DFT results

1. a-InGaZnO$_4$ with 6.9 OH/nm², reaction O-Si(OEt)3* + H2O → O-Si(OH)(OEt)2* + EtOH (co-reactant's ligand exchange; following O-H* + Si(OEt)4 → O-Si(OEt)3* + EtOH; the grafted Si is bonded to one O of the surface), 1.16 nm² supercell: transition-state theory on ωB97M-V//r2SCAN+rVV10 (remark: r2SCAN+rVV10 missed its lab check on barriers; one patch of a glass that a learned potential made; the barrier may be largely the molecule's release from another site) log10 of the rate of crossing the barrier in s⁻¹ (from the gas at 1 Torr, per free site, 200 °C) -5.2, log10 of the rate of crossing the barrier in s⁻¹ (from the gas at 1 Torr, per free site, 300 °C) -4.1, log10 of the rate of crossing the barrier in s⁻¹ (from the gas at 1 Torr, per free site, 400 °C) -3.4, log10 of the rate constant of crossing the barrier in s⁻¹ (from the adsorbed state, 100 °C) -7.0, log10 of the rate constant of crossing the barrier in s⁻¹ (from the adsorbed state, 200 °C) -2.9, log10 of the rate constant of crossing the barrier in s⁻¹ (from the adsorbed state, 300 °C) -0.3